First-principles data

- La6Bi2Te3S in C2/m: r²SCAN+rVV10 Bi-site V_zz 4.06 ×10²¹ V/m², asymmetry parameter of the electric field gradient at Bi 0.26, modulus of the bismuth nuclear quadrupole coupling e²Qq/h 41.5 MHz, maximum bismuth nuclear quadrupole resonance (NQR) frequency 6.87 MHz, S-site V_zz -1.50 ×10²¹ V/m², asymmetry parameter of the electric field gradient at S 0.12
- PtHf6Se2 in P-62m, #189: r2SCAN volume 19.5 Å3/atom